Simulation summary

titanium disilicide (TiSi2) in Fddd, Ar substituting for Ti in an off-center position, a < b < c by r2SCAN meta-GGA (remark: not checked against measurements; a host atom left its site as it relaxed) -> formation energy above that of the most favorable Ar site, at the Ti-rich extreme where the formation energy of a native defect falls to zero 4.22 eV, formation energy above that of the most favorable Ar site, at the Si-rich extreme where the formation energy of a native defect falls to zero 0.00 eV, formation energy above that of the most favorable Ar site, for chemical potentials at the middle of their allowed range 1.47 eV
NiAl in Pm-3m, Ar on Al's site by GGA-PBEsol (remark: not checked against measurements) -> formation energy above that of the most favorable Ar site, at the Ni-rich extreme where the formation energy of a native defect falls to zero 0.00 eV, formation energy above that of the most favorable Ar site, at the Al-rich extreme where the formation energy of a native defect falls to zero 0.94 eV, formation energy above that of the most favorable Ar site, for chemical potentials at the middle of their allowed range 0.00 eV